a bilayer of MoSSe (Se-Mo-S from the bottom) on MoSSe (S-Mo-Se from the bottom) sliding from AbA BcB to AbA CaC stacking (at -4% biaxial strain, sites lettered from the bottom, anions in capitals) was studied in r2SCAN+rVV10 (remark: not checked against measurements), where its shear domain wall energy (Frenkel-Kontorova model) equals 0.891 eV/nm, its tensile domain wall energy (Frenkel-Kontorova model) equals 1.426 eV/nm and its tensile domain-wall width w from the Frenkel-Kontorova (FK) model equals 8.28 nm.